DFT results

vacant O site in amorphous In–Mg oxide (In:Mg = 5:1), sample of 20 electron-trapping sites, Fermi energy at the conduction band edge | r²SCAN (remark: a learned potential made the glass; not checked against measurements) | fraction of sites with stable charge state +2: 100 %